{"compound": "initially bare Si(111), with adatoms and rest atoms (2×2), after adsorbing 2.6 Cl per nm²", "system": "1.53 nm² cell", "method": "r2SCAN+rVV10", "remark": "a rebuilt layer, which a real surface needn't reach; from a provisional projection", "ICOHP(Cl-Si), mean for added Cl bonded to 1 Si [eV]": -6.91, "mean Cl-Si bond order (ICOBI) for added Cl bonded to 1 Si": 0.87}